DFT results

| Crystal | Case | Method | Remark | Defect transition level (+2/0) above E_V of InP [eV] | Defect transition level (0/-2) above E_V of InP [eV] |
|---|---|---|---|---|---|
| V_P + F near the Al2O3/InP(001) interface with In termination | 2.0 Å inside InP from interface 1, the cation-terminated top InP (001) surface capped by Al2O3 | TASK | one site in one model; includes a wider rearrangement of the stack; its depth differs with its charge; the same calculation in HSE06 missed its lab check | 0.36 | 1.62 |